Computed values

At the r²SCAN level, Zn3MnFe8S16 (space group P-42_1c, tetragonal) shows a formation energy per atom of -0.6 eV atom⁻¹. At the r²SCAN level, NaHgAs (space group Pnma, orthorhombic) shows a formation energy per atom of -0.3 eV atom⁻¹. According to r²SCAN, Al2N (space group Pc, monoclinic) has a formation energy per atom of -1.0 eV atom⁻¹. At the r²SCAN level, Ga2HfO5 (space group P2/m, monoclinic) shows a formation energy per atom of -2.7 eV atom⁻¹. At the r2SCAN+rVV10 level, PtSc2S4 (space group P4/ncc, tetragonal) shows a formation energy per atom of -1.6 eV atom⁻¹. According to r²SCAN, NiPd3S (space group R-3c, rhombohedral) has a formation energy per atom of -0.2 eV atom⁻¹. According to r²SCAN, Cr6Ga3CN2 (space group P6_322, hexagonal) has a formation energy per atom of -0.3 eV atom⁻¹. At the r²SCAN level, SrFe2TeO6 (space group Cmc2_1, orthorhombic) shows a formation energy per atom of -1.8 eV atom⁻¹. According to r2SCAN+rVV10, LaBiPdS5 (space group P21/c) has a formation energy per atom of -0.9 eV atom⁻¹. At the r2SCAN+rVV10 level, LiFeSe2 (space group P-42m, tetragonal) shows a formation energy per atom of -0.8 eV atom⁻¹. At the r²SCAN level, Ti11B18C2 (space group Immm) shows a formation energy per atom of -1.0 eV atom⁻¹. According to r2SCAN+rVV10, MgFe2Se4 (space group P222, orthorhombic) has a formation energy per atom of -0.6 eV atom⁻¹. At the r²SCAN level, In2C (space group P-1, triclinic) shows a formation energy per atom of 0.0 eV atom⁻¹. At the r2SCAN+rVV10 level, Ag3PtSbTe4 (space group Pca2_1, orthorhombic) shows a formation energy per atom of -0.2 eV atom⁻¹. According to r2SCAN+rVV10, CaSn3Se4 (space group Pm-3m) has a formation energy per atom of -0.9 eV atom⁻¹. At the r²SCAN level, LuZrMnB6 (space group P6mm, hexagonal) shows a formation energy per atom of -0.7 eV atom⁻¹. At the r2SCAN+rVV10 level, Bi2S5 (space group P1, triclinic) shows a formation energy per atom of -0.3 eV atom⁻¹. At the r2SCAN+rVV10 level, V2SiSe5 (space group P-1, triclinic) shows a formation energy per atom of -0.7 eV atom⁻¹. According to r2SCAN+rVV10, TiVO4(NO3) (space group P2_1/m, monoclinic) has a formation energy per atom of -1.9 eV atom⁻¹. According to r²SCAN, YVCo3 (space group Pmmn, orthorhombic) has a formation energy per atom of -0.1 eV atom⁻¹. At the r2SCAN+rVV10 level, La2ZnNiS5 (space group Pbcm, orthorhombic) shows a formation energy per atom of -1.7 eV atom⁻¹. At the r²SCAN level, FeIr2Cu (space group R-3m, rhombohedral) shows a formation energy per atom of 0.0 eV atom⁻¹. At the r2SCAN+rVV10 level, GeAs2Se5 (space group P21/c) shows a formation energy per atom of -0.2 eV atom⁻¹. According to r2SCAN+U+rVV10, SnVO2 (space group P-1) has a formation energy per atom of -1.9 eV atom⁻¹. According to r²SCAN, SrTiCu (space group I4/mmm, tetragonal) has a formation energy per atom of 0.0 eV atom⁻¹. According to r²SCAN, Ba4O3 (space group R-3m, rhombohedral) has a formation energy per atom of -2.3 eV atom⁻¹. According to r²SCAN, Ag4CdFe2SnO8 (space group C2/m, monoclinic) has a formation energy per atom of -1.1 eV atom⁻¹. At the r²SCAN level, Sc4Mg3Ag3 (space group Pmm2, orthorhombic) shows a formation energy per atom of -0.2 eV atom⁻¹. At the r2SCAN+U level, CuMg4O5 (space group I4/m, tetragonal) shows a formation energy per atom of -2.6 eV atom⁻¹. According to r2SCAN+rVV10, LaBi3O6 (space group P-1) (no spin) has a formation energy per atom of -1.9 eV atom⁻¹. At the r²SCAN level, Sc2WN4 (space group R-3, rhombohedral) shows a formation energy per atom of -1.4 eV atom⁻¹. At the r²SCAN level, YN (space group P6_3/mmc, hexagonal) shows a formation energy per atom of -1.8 eV atom⁻¹. Experimentally, YN (cubic, Fm-3m) has a formation enthalpy of -299.2 kJ/mol (298 K).